Computed values

With HSE06, we obtain for a neutral Cu vacancy (9-fold site) in YCu2Zn intermetallic in Pnma (32-atom cell) a density of states within about 0.4 eV of the Fermi level of 0.434 states/eV per atom.
With r2SCAN, we obtain for a neutral Al vacancy (next to 4 Al, 2 Ir and 8 Sc) in Sc4IrAl3 in Pmmm (32-atom cell) a density of states within about 0.4 eV of the Fermi level of 0.420 states/eV per atom.
Calculations on a neutral Hf vacancy in Hf2RuAl3 in R-3m (24-atom cell) with N12 yield a density of states within about 0.4 eV of the Fermi level of 0.714 states/eV per atom.
With LDA, we obtain for Pd3In intermetallic in Pm-3m a density of states within about 0.4 eV of the Fermi level of 0.791 states/eV per atom.